Compound	Space group	Method	Cell volume per atom [Å^3/atom]
ordered Rb$_{0.25}$Li$_{0.75}$NO$_3$	R32, no. 155	r²SCAN	11.6
ordered Cs$_{1.5}$K$_{0.5}$RuO$_4$	P-3m1, no. 164	r²SCAN	21.4
Na3PdIn3O8	R-3m	r²SCAN	12.8
Sc$_2$RhAl$_3$	R-3m, no. 166	r²SCAN	17.1
Ta$_2$MoTe$_6$	C2/m, no. 12	r²SCAN+rVV10	27.0
RbTlMgBr6	P312	r²SCAN+rVV10	35.1
Sc$_2$CuSi$_3$	Fmmm, no. 69	r²SCAN	16.4
VAt$_2$Cl	Cmcm, no. 63	r²SCAN+rVV10	33.0